Calculated properties

Q: What does HSE06 give for PbN2Br2 (space group C2/m, no. 12)?
A: The theoretical band-gap energy is 3.65 eV.

Q: What does HSE06 give for BaB2S4 (space group Cc, no. 9)?
A: The theoretical band-gap energy is 3.68 eV.

Q: What does HSE06 give for Cs2CuBr4 (space group Pnma)?
A: The theoretical band-gap energy is 1.92 eV.

Task: estimate the HSE06 result for LiPrC2O6 (space group C2/c, no. 15) (remark: 4f levels left out).
Answer: theoretical band-gap energy 6.77 eV

Task: estimate the r2SCAN result for InRh2Y3 (space group P4/mmm, no. 123).
Answer: theoretical band-gap energy 0.00 eV

Task: estimate the HSE06 result for PbAg2BaCl6 (space group R3, no. 146).
Answer: theoretical band-gap energy 3.98 eV

Q: What does HSE06 give for YB3O6 (space group Pca21)?
A: The theoretical band-gap energy is 7.22 eV.

Task: estimate the HSE06 result for SnHgAg2Se2S2 (space group C2, no. 5).
Answer: theoretical band-gap energy 0.75 eV

Q: What does HSE06 give for Cr2O5 (dichromium pentoxide) (space group P2_12_12_1, no. 19)?
A: The theoretical band-gap energy is 1.74 eV.

Task: estimate the HSE06 result for CsZn2ScBr8 (space group R-3).
Answer: theoretical band-gap energy 3.56 eV

Task: estimate the HSE06 result for GaNaK2P2 (space group Ibam, no. 72).
Answer: theoretical band-gap energy 2.26 eV

Q: What does r2SCAN give for Hf4N5 (space group I4/m, no. 87)?
A: The theoretical band-gap energy is 0.00 eV.

Task: estimate the r2SCAN result for Ga7Cu2Y3 (space group Cmmm, no. 65).
Answer: theoretical band-gap energy 0.00 eV

Q: What does r2SCAN give for Cu2ZnMnS4 (space group I-42m)?
A: The theoretical band-gap energy is 0.00 eV.

Task: estimate the HSE06 result for BaSiTeO6 (space group P312, no. 149).
Answer: theoretical band-gap energy 5.29 eV

Q: What does HSE06 give for V4NaO8 (space group Cm, no. 8)?
A: The theoretical band-gap energy is 1.46 eV.

Q: What does HSE06 give for Ca2ZrVO6 (space group P21/c)?
A: The theoretical band-gap energy is 2.48 eV.

Task: estimate the HSE06 result for C18H18O6Zn (space group C2, no. 5).
Answer: theoretical band-gap energy 3.64 eV

Task: estimate the HSE06 result for Cd5SrCl12 (space group C2/m, no. 12).
Answer: theoretical band-gap energy 5.00 eV

Q: What does r2SCAN give for FeMo3V3 (space group P2_1/m, no. 11)?
A: The theoretical band-gap energy is 0.00 eV.

Task: estimate the HSE06 result for Rb2V3O8 (space group P4bm).
Answer: theoretical band-gap energy 3.03 eV

Q: What does HSE06 give for WAlYO6 (space group P-31c, no. 163)?
A: The theoretical band-gap energy is 4.61 eV.

Task: estimate the HSE06 result for Sc3SI4Br3 (space group P3m1).
Answer: theoretical band-gap energy 2.69 eV

Task: estimate the HSE06 result for PuBa2K3O6 (space group C2/m, no. 12).
Answer: theoretical band-gap energy 3.08 eV

Task: estimate the HSE06 result for AgRbI4 (space group C2/m, no. 12).
Answer: theoretical band-gap energy 1.96 eV

Task: estimate the HSE06 result for YLi4SbO6 (space group C2, no. 5).
Answer: theoretical band-gap energy 5.17 eV

Q: What does HSE06 give for Ca3MgBr6Cl2 (space group C2/m)?
A: The theoretical band-gap energy is 5.41 eV.

Q: What does r2SCAN+rVV10 give for Ag2TeSe2S (space group Cc)?
A: The theoretical band-gap energy is 0.74 eV.

Task: estimate the HSE06 result for PtKTeO6 (space group P312, no. 149).
Answer: theoretical band-gap energy 1.12 eV

Q: What does r2SCAN give for Pt7MnCa2P3 (space group I-4m2, no. 119)?
A: The theoretical band-gap energy is 0.00 eV.

Task: estimate the r2SCAN result for Ag3Ca6Ge5 (space group Cm, no. 8).
Answer: theoretical band-gap energy 0.00 eV

Q: What does HSE06 give for HoTmO4H2 (space group Pm, no. 6) (remark: 4f levels left out)?
A: The theoretical band-gap energy is 5.73 eV.